monoclinic MgIn₂F₈ (C2/m, #12) by r2SCAN meta-GGA (remark: without LO-TO splitting) -> highest zone-center phonon frequency 621 cm⁻¹
pirquitasite (AZTS) (I4̄, #82) by r2SCAN meta-GGA (remark: signs depend on the cell's orientation) -> ions' part of the Pockels coefficient (r41) -1.92 pm/V, ions' part of the Pockels coefficient (r63) -1.88 pm/V, ions' part of the Pockels coefficient (r13) -0.02 pm/V, ions' part of the Pockels coefficient (r51) 0.24 pm/V
monoclinic BiCuO₂ (P2₁/m, #11), n-type carriers by HSE06+SOC -> highest power factor over relaxation time (with a coefficient of at least 100 microvolt per K, 300 K) 3.0 ×10¹⁰ W/(m K² s), highest power factor over relaxation time (with a coefficient of at least 100 microvolt per K, 600 K) 8.3 ×10¹⁰ W/(m K² s), highest power factor over relaxation time (with a coefficient of at least 100 microvolt per K, 900 K) 23 ×10¹⁰ W/(m K² s)
MgGaMoO4 (Imma), at 300 K by r²SCAN+U -> lattice thermal conductivity (a) 32 W/(m K), lattice thermal conductivity (b) 32 W/(m K), lattice thermal conductivity (c) 29 W/(m K)